freestanding Hf0.5Zr0.5O2 membrane with (110) faces and 8 cation layers, derived from the monoclinic P21/c polymorph, ordering: alternating Hf/Zr planes, surface substitution: O → NH, 3 per face per cell, cell area: 38 Å²
functional: one-shot HSE06 on r2SCAN+rVV10 orbitals and geometries
remark: not checked against measurements; sensitive to the arrangement of H
ΔIP vs. bare film (bulk VBM reference, mean of both surfaces): -0.72 eV

freestanding HfO2 membrane with (111) faces and 3 cation layers, derived from the monoclinic P21/c polymorph, H2O coverage of 4 per 49 Å² on each side
functional: one-shot HSE06 on r2SCAN+rVV10 orbitals and geometries
remark: not checked against measurements; sensitive to the arrangement of H
ΔIP vs. bare film (bulk VBM reference, mean of both surfaces): -1.09 eV

freestanding (111)-oriented nonpolar Pbcn ZrO2 thin film with a thickness of 5 cation layers, top and bottom surfaces each with 2 O swapped for as many NH per 48 Å², Miller indices of the 5.0 × 5.6 × 5.2 Å cell
functional: one-shot HSE06 on r2SCAN+rVV10 orbitals and geometries
remark: not checked against measurements; the Pbcn crystal isn't quite a minimum; it may have no barrier to the lower form; sensitive to the arrangement of H; only metastable
ΔIP vs. bare film (bulk VBM reference, mean of both surfaces): -0.32 eV

free-standing brookite TiO2 nanosheet with (100) faces and 6 cation layers, Miller indices referred to a 9.2 × 5.4 × 5.1 Å cell, 3 H2O adsorbed per 28 Å² surface cell on each side
functional: one-shot HSE06 on r2SCAN+rVV10 orbitals and geometries
remark: not checked against measurements; some molecules are loosely bound and turn easily; sensitive to the arrangement of H
ΔIP vs. bare film (bulk VBM reference, mean of both surfaces): -1.17 eV